Simulation summary

| Formula | Symmetry | System | Theory | Remark | Result |
|---|---|---|---|---|---|
| C | Fd-3m | point defect Cd_C, charge +1, spin 3/2, about Td symmetry, nucleus: C with 4 C at 1.49 to 1.56 Å, 1.49 Å from the atom with the most spin, mean of 12 alike | r2SCAN on HSE06 geometries | in a test radical the isotropic part was over 25% off the all-electron value | ¹³C isotropic hyperfine parameter a_iso -5.24 MHz; anisotropic ¹³C HFC A_aniso (A∥ = A_iso + 2A_aniso) 0.82 MHz |
| 4H-SiC | P63mc | Sc_Si-Sc_Si, 4H polytype, charge -1, spin 1/2, on the quasi-cubic site of Si and the quasi-cubic site of Si, about C1 symmetry, nucleus: C with 4 Si at 1.87 to 1.90 Å, 2.85 Å from the atom with the most spin | DFT-HSE06 | - | ¹³C isotropic hyperfine parameter a_iso 15.5 MHz; anisotropic ¹³C HFC A_aniso (A∥ = A_iso + 2A_aniso) 7.18 MHz; net spin within the atom's Voronoi cell 0.063 electrons; integrated s spin density inside the atomic PAW sphere 0.003 electrons; p-projected spin magnetization within the atom's PAW sphere 0.038 electrons |